Compound, System, Method, Remark, Result
CH₃CCCCH₂* → CH₂CCCCH₂* + H* on Ru/Si-terminated RuSi(110) with the CsCl structure, -, r2SCAN+rVV10//rev-vdW-DF2, not checked against measurements, ΔE_rxn (species adsorbed separately) 0.28 eV
amorphous Si3N4 with 4.3 NH2 and 4.3 NH per nm², "reaction [C4H8O]* + Mo(PhEt)2 → [C4H8O]Mo(PhEt)* + PhEt (Mo(PhEt)2 = bis(ethylbenzene)molybdenum) at a full inhibitor layer of butanal (bound by butanal → C4H8O*; 0.9 per nm²), 1.16 nm² cell", ωB97M-V//r2SCAN+rVV10, not checked against measurements; its edge-sharing tetrahedra may be unusually reactive; one patch of a glass that a learned potential made; the slab has a lower form, "reaction energy to the adsorbed products, relative to the separated reactants -0.04 eV; energy of the separated products relative to the separated reactants 0.96 eV"
clean Mo(110), "reaction HfCp(OMe)3 → Hf(OMe)3* + C5H5* (HfCp(OMe)3 = (cyclopentadienyl)trimethoxohafnium), supercell area of 1.12 nm²", r2SCAN+rVV10, not checked against measurements, "reaction energy to the adsorbed products, relative to the separated reactants -3.71 eV"
otherwise clean Si(001)-2×1, "reaction I* + H* → HI(g) (recombinative desorption) at the two atoms of one dimer (Si-I and Si-H), 2.36 nm² cell", RPBE//r2SCAN+rVV10, not checked against measurements, reaction energy with products at infinite separation 2.35 eV
clean Ru(0001), "reaction Hf(NMe2)4 → Hf(NMe2)3* + NMe2* (Hf(NMe2)4 = tetrakis(dimethylamido)hafnium), supercell area of 1.01 nm²", RPBE//r2SCAN+rVV10, not checked against measurements, "reaction energy to the adsorbed products, relative to the separated reactants 0.33 eV"
"BO* → B* + O* dissociation on Si-terminated RhSi(011) (MnP type, axes b < a < c)", -, r2SCAN+rVV10//rev-vdW-DF2, not checked against measurements, ΔE_rxn (species adsorbed separately) 2.38 eV
"cleavage of hydrogen from surface-bound COOH, with CO₂ and H both staying adsorbed, on θ-CuAl₂(001) terminated by aluminum", -, RPBE//rev-vdW-DF2, not checked against measurements, ΔE_rxn (species adsorbed separately) -0.47 eV
"fluorinated monoclinic HfO2(-111), with 18.3 F per nm²", "ligand transfer F* + AlCl(CH3)2 → CH3* + AlFCl(CH3), which hands CH3 to a top Hf atom (originally bonded to 5 F and 3 O), 1.31 nm² cell", HSE06-D3(BJ)//r2SCAN+rVV10, "not checked against measurements; other bonds change too; the starting site has a lower form; the surface is metastable, as it has a lower form", "net reaction energy including product desorption, relative to the separated reactants 0.31 eV; reaction energy to the adsorbed products, referenced to the separated reactants, excluding desorption -1.21 eV; desorption energy of the product molecule 1.51 eV"
the reaction SiHN(C(CH3)(NCH3))(CH3)* → Me-amd* + SiH* on Ni/Si-terminated NiSi(111), "Me-amd: N,N'-dimethylacetamidinate", optB88-vdW//rev-vdW-DF2, not checked against measurements; the surface itself rearranges, ΔE_rxn (species adsorbed separately) -0.69 eV
dissociation step *CHC → *CH + *C on the Al-terminated (100) facet of RuAl, -, RPBE//rev-vdW-DF2, not checked against measurements, ΔE_rxn (species adsorbed separately) 0.83 eV
"TiN(111) capped by 1 ML O in the next-layer N positions, with one in three O bearing H", "reaction O-H* + MoCl5 → O-MoCl4* + HCl at a full inhibitor layer of trimethoxy(propyl)silane (bound by Si(nPr)(OMe)3 + H* → SiC5H13O2* + CH4O; 1.8 per nm²), supercell area of 1.62 nm²", rev-vdW-DF2//r2SCAN+rVV10, not checked against measurements, "reaction energy to the adsorbed products, relative to the separated reactants -0.60 eV; energy of the separated products relative to the separated reactants -0.23 eV"
clean W(110), "reaction MoO2Cl2 → MoO2Cl* + Cl* at a full inhibitor layer of dichlorodimethylsilane (bound by SiMe2Cl2 → SiC2H6* + 2 Cl*; 2.0 per nm²), less one molecule per cell,, supercell area of 1.48 nm²", optB88-vdW//r2SCAN+rVV10, not checked against measurements, "reaction energy to the adsorbed products, relative to the separated reactants -4.17 eV"